Formula & Space group & Method & Remark & Result \\
\hline
monoclinic NaCu$_{3}$Hf$_{2}$O$_{6}$ & C2/m & HSE06 & - & theoretical E$_{g}$ (direct) 3.74 eV; theoretical band-gap energy (incl. SOC) 3.68 eV \\
Sr2ZrTiN4 & P4/nmm & HSEsol & - & theoretical E$_{g}$ (direct) 1.65 eV; theoretical band-gap energy (incl. SOC) 1.62 eV; calculated density 5.04 g cm⁻³; energy above the lowest-energy combination of other phases 22 meV atom⁻¹ \\
rhombohedral Na$_{3}$CuNb$_{2}$Sb$_{2}$O$_{12}$ & R$\bar{3}$ & HSE06 & - & theoretical E$_{g}$ (direct) 1.34 eV \\
monoclinic BaPrAlTiO$_{6}$ & P2$_{1}$/m & HSE06 & 4f levels left out & theoretical E$_{g}$ (direct) 4.31 eV; theoretical band-gap energy (incl. SOC) 4.30 eV \\
monoclinic AlNbO$_{4}$ & C2/m & HSE06 & - & theoretical E$_{g}$ (direct) 5.37 eV \\
MgHfWN4 & P4122 & HSE06 & - & theoretical E$_{g}$ (direct) 2.52 eV; theoretical band-gap energy (incl. SOC) 2.52 eV \\
tetragonal Hf$_{2}$Os$_{4}$InSb & P4/mmm & r²SCAN & - & theoretical E$_{g}$ (direct) 0.43 eV \\
tetragonal ScAlP$_{2}$ & I$\bar{4}$2d & HSE06+D3 & - & theoretical E$_{g}$ (direct) 2.21 eV; calculated density 2.50 g cm⁻³; energy above the lowest-energy combination of other phases 410 meV atom⁻¹ \\